Q: What does r2SCAN+D4 give for a neutral vacancy on the Hg sublattice (V$_{Hg}$) in HgCd$_{3}$Se$_{4}$ (Pm, #6) (32-atom cell) (remark: doubtful: the moment doesn't fit the electron count, so bands are partly filled on this k-mesh)?
A: The total magnetic moment per cell is 1.246 μ_B and the largest single-site spin moment (m$_{max}$) is 0.178 μ_B.